amorphous InGaZnO4 of low density (5.24 g/cm³), O atom (neighbours Zn at 1.91 Å (which has 3 O), In at 2.06 Å (4 O), In at 2.29 Å (6 O); 1.98 Å from the defect) with the most spin in its sphere at an O vacancy with one H 3.8 Å away (charge 0; as H on metal; the missing O was bonded to 1 In and 2 Zn; the metals nearest to the vacant site are Zn at 1.8 Å, In at 1.9 Å, Zn at 2.1 Å, Zn at 2.5 Å and Zn at 3.2 Å) by HSE06 on r2SCAN geometries (remark: a learned potential made the glass; this form is never the stable one in HSE06) → s-projected atomic spin population (PAW sphere) 0.009 electrons, p-electron spin moment of the atom within its PAW sphere 0.129 electrons
a-InZnO (In:Zn = 2:1), Zn atom (neighbours O at 1.94, 2.02, 2.06 and 2.10 Å; nearest metal Zn at 2.93 Å; 4.0 Å from the defect) at an O vacancy holding one H (charge 0; as H on metal; the missing O was bonded to 2 In and 2 Zn; nearest metals Zn at 1.8 Å, Zn at 2.1 Å, In at 2.5 Å, In at 2.8 Å and In at 3.1 Å) by LAK on r2SCAN geometries (remark: a learned potential made the glass; it may ionize in a larger cell; this form is never the stable one in HSE06) → s-projected atomic spin population (PAW sphere) 0.005 electrons, p-electron spin moment of the atom within its PAW sphere 0.013 electrons, on-site d spin population (PAW sphere) 0.012 electrons
a-InGaZnO (In:Ga:Zn = 4:1:1), In atom (neighbours O at 2.05, 2.09 and 2.14 Å; nearest metal Zn at 3.14 Å; 1.86 Å from the defect) with the most spin in its sphere at an O vacancy with one H 4.2 Å away (charge 0; as H on metal; the missing O was bonded to 1 In and 2 Ga; the metals nearest to the vacant site are In at 1.9 Å, Zn at 2.0 Å, In at 2.4 Å, In at 2.5 Å and Ga at 3.4 Å) by LAK on r2SCAN geometries (remark: a learned potential made the glass; the structure isn't a minimum in HSE06; this form is never the stable one in HSE06) → s-projected atomic spin population (PAW sphere) 0.122 electrons, p-electron spin moment of the atom within its PAW sphere 0.102 electrons, on-site d spin population (PAW sphere) -0.005 electrons
a-GaZnO (Ga:Zn = 1:2), Zn atom (neighbours O at 1.94, 2.00, 2.05, 2.19 and 2.25 Å; nearest metal Ga at 2.75 Å; 4.49 Å from the defect) at an O vacancy (charge +1; the missing O was bonded to 2 Ga and 1 Zn; nearest metals Zn at 1.4 Å, Ga at 2.1 Å, Ga at 2.5 Å, Ga at 2.7 Å and Ga at 3.3 Å) by LAK on r2SCAN geometries (remark: a learned potential made the glass; this form is never the stable one in HSE06) → s-projected atomic spin population (PAW sphere) 0.003 electrons, p-electron spin moment of the atom within its PAW sphere 0.002 electrons, on-site d spin population (PAW sphere) 0.001 electrons